{"formula": "MnPtSeS3", "sg": "Cm", "xc": "r2SCAN+rVV10", "maximum local spin moment [Bohr magnetons]": 3.230}